ZrSeHBr [R3m] by HSE06+D3 => volume 19.1 Å³/atom
ordered TiFeIrAl₀.₅Ga₀.₅ [P-4m2], 1/1 superlattice by PET-OMat-S (machine-learned potential) => bulk modulus 200 GPa
LiNbO3-type zinc metastannate by optB88-vdW (remark: doubtful) => hole mass (harmonic mean over directions) 2.677 m_e
LiYCu₂P₂ [P-3m1] by r2SCAN => density of states within about 0.4 eV of the Fermi level 0.070 states/eV per atom
Cu₂TlInSe₄ [I-4], 1/1 superlattice by MS-B86bl (remark: doubtful: it includes the strain energy of another functional's geometry) => formation energy -0.26 eV/atom
CdTiGa₂ [P4/mmm] by PBEsol => elastic constant C33 187.8 GPa, elastic constant C44 47.66 GPa, Poisson's ratio (Hill average) 0.279, longitudinal speed of sound in a polycrystal 4.830 km/s, transverse speed of sound in a polycrystal 2.674 km/s, elastic Debye temperature 349.4 K
ordered Ge₀.₂₅Si₀.₇₅ [I-42d] by PBEsol (remark: doubtful) => electron effective mass 0.26 m_e
Ta₅Cu [P4/mmm] by r2SCAN => formation energy 0.06 eV/atom